Computed values

HSE06 hybrid DFT predicts that monoclinic Sn4Au2Pd(110) surface (C2/m, monoclinic) (d_slab = 3.9 Å) (remark: doubtful: it includes the strain energy of another functional's geometry) has a surface energy of 0.68 J/m².
r²SCAN+SOC predicts that monoclinic AlAgSr2 (P2_1/m, monoclinic) has an energy of formation of -0.23 eV per atom.
PET-OMAD-S (machine-learned potential) predicts that Ti6SnSb2 (P-62m) has an elastic constant C44 of 55.23 GPa, a Poisson's ratio (Hill average) of 0.360, a longitudinal speed of sound in a polycrystal of 4.949 km/s, a transverse speed of sound in a polycrystal of 2.312 km/s and an elastic Debye temperature of 293.4 K.
r²SCAN+rVV10 predicts that Ni substituting for S in β-GaS (P63/mmc) (1 in 16) has a substitution energy of 3.32 eV.
DFT (PBEsol) gives a neutral Pd-site vacancy (11-fold site) in tetragonal AlPd7Ge2 (I4/mmm, tetragonal) (30-atom supercell, referenced to the pure elements) a defect formation energy of 1.49 eV.
DFT (PBEsol) predicts that rhombohedral Sc4C2Bi (R-3m, rhombohedral) has a density of states within about 0.4 eV of the Fermi level of 0.591 states/eV per atom.
DFT (PBEsol) gives a (100) film of CdRb2F2Cl2 (film thickness ~9 Å, plane indexed on the ordered lattice) an ionization potential of 6.13 eV.
r²SCAN+rVV10 predicts that monoclinic Pt2Pd3Mn (C2, monoclinic) (remark: not the ground state) has a net moment of 0.88 μB per atom.